Calculated properties

According to PBE, a neutral Ta vacancy (site 2 of 2) in HfTa4C5 in C2/m (30-atom cell, from the pure elements) (remark: doubtful: it includes the strain energy of another functional's geometry) has an E_form of 4.4 eV.
According to PBE, a neutral vacant arsenic site (VAs) in Ga2AsBi in P-4m2 (32-atom cell, from the pure elements) has an E_form of 2.5 eV.
At the r2SCAN level, the neutral oxygen self-interstitial (O_i) in TiSi3O8 in P2/m (48-atom cell, from the pure elements) (remark: doubtful: it includes the strain energy of another functional's geometry) shows an E_form of 3.1 eV.
At the PBEsol level, a neutral vacant zirconium site (VZr) (next to 6 N) in Hf3Zr2CN4 in Cm (30-atom cell, from the pure elements) shows an E_form of 3.1 eV.
At the r2SCAN level, a neutral vacant carbon site (VC) in TiCrCN in R3m (28-atom cell, from the pure elements) (remark: not the ground state; doubtful: it includes the strain energy of another functional's geometry) shows an E_form of 0.9 eV.
According to r2SCAN, a neutral vacant thorium site (VTh) (site 2 of 2) in ThGa in Pnma (32-atom cell, Ga-rich) has an E_form of 2.2 eV.
At the PBE level, the neutral silicon self-interstitial (Si_i) in orthorhombic barium disilicide in Pnma (24-atom cell, Ba-rich) shows an E_form of 2.3 eV.
At the MACE-MPA-0 (machine-learned potential) level, neutral antisite aluminum on the indium sublattice (AlIn) (site 1 of 2) in In2Ga3AlN6 in P3m1 (36-atom cell, from the pure elements) shows an E_form of -3.4 eV.
According to PBE, a neutral vacant silicon site (VSi) (site 2 of 2) in Na2Si2Se5 in Cmcm (36-atom cell, from the pure elements) (remark: doubtful: it includes the strain energy of another functional's geometry) has an E_form of 3.8 eV.
According to PBE, a neutral P vacancy in LiFeP in P4/nmm (24-atom cell, from the pure elements) has an E_form of 3.7 eV.
According to PET-OMat-S+D3(BJ) (machine-learned potential), a neutral vacant indium site (VIn) (site 1 of 3) in ordered In0.75Ga0.25Se0.75S0.25 in P3m1 (32-atom cell, from the pure elements) has an E_form of 2.3 eV.
According to PBE+D3(BJ), a neutral vacant tantalum site (VTa) in TaWSSe3 in P3m1 (24-atom cell, from the pure elements) has an E_form of 3.8 eV.